DFT results

compound, space group, case, functional, remark, result
Zr3Co3ZnHg2 intermetallic, "Amm2, No. 38", -, DFT (PBEsol), -, DOS within ~0.4 eV of E_F 0.841 states/eV per atom; spin polarization ratio near the Fermi energy -3.58 %; Hill shear modulus 46.48 GPa; E_VRH 126.0 GPa; max. Γ phonon freq. (computed cell) 259.7 cm⁻¹; highest spin moment of any atom 0.460 Bohr magnetons
Fe3CoNi12, P4/mmm, "Cu substituting for Ni (site 1 of 5), 8.33% Cu", DFT (r2SCAN), doubtful, c lattice constant 13.90 angstrom
MgGeAs2, I-42d, "Bi substituting for As, 1 in 16", DFT (LDA), -, calculated max. energy gap near E_F 0.374 eV; calculated energy separation between the highest filled and lowest empty states 0.374 eV
indium bismuth sulfide In3Bi3S8, "R-3m, No. 166", -, PET-OMAD-S (machine-learned potential), doubtful: it relaxed to a cell whose proportions differ from the given one's by over 8%, average volume per atom 25.4 Å^3/atom
Mo4Al3 intermetallic, "I4/mmm, No. 139", "neutral Al monovacancy (next to 4 Al and 10 Mo), 35-atom cell", hybrid DFT (HSE06), -, DOS within ~0.4 eV of E_F 0.329 states/eV per atom
Sn3GeSe4, "P4/mmm, No. 123", -, SG4, -, average volume per atom 24.8 Å^3/atom
Zr2Cu2Ga3 intermetallic, "P2_1/m, No. 11", "neutral H at an interstitial site, 28-atom cell, from the pure elements", DFT (PBEsol), -, formation energy E_f -0.25 eV
TiTaMo4 intermetallic, "Cmmm, No. 65", "(010)-oriented surface, 14.3 Å film", EV93, -, DOS within ~0.2 eV of E_F 1.199 states/eV per atom
4H-carborundum, "P6_3mc, No. 186", "Be-on-Si substitution (site 1 of 2), 1 in 36", PET-OMat-S (machine-learned potential), -, energy of substitution 3.13 eV
Y4Ag2InGa, R-3m, "(11-20) surface, 12.8 Å film", HSE12, -, electron work function 3.60 eV
VHfNbC3, P3m1, -, DFT (PBEsol), -, formation energy from the elements -0.68 eV per atom
Ti6WAl5 intermetallic, "Cmmm, No. 65", -, DFT (PBEsol), -, DOS within ~0.4 eV of E_F 0.837 states/eV per atom
Ca6Cu6As3PSb2, "P-6, No. 174", -, DFT (PBEsol), -, energy relative to the composition-weighted average of Ca3Cu3As2Sb and Ca3Cu3P2Sb in their P-62m forms 0.267 meV atom⁻¹
scandium manganese nickel oxide Sc2MnNiO6, "P2_1/c, No. 14", -, PBEsol+U, not the ground state, total magnetic moment per atom 0.50 μ_B/atom
vanadium molybdenum nitride V3Mo5N8, "P-3m1, No. 164", "Cl-on-N substitution (next to 3 Mo and 3 V), 1 in 16", DFT (PBEsol), -, DOS within ~0.4 eV of E_F 0.469 states/eV per atom
ε-dititanium nitride (101) surface, -, 7.7 Å film, DFT (r2SCAN), -, electron work function 3.00 eV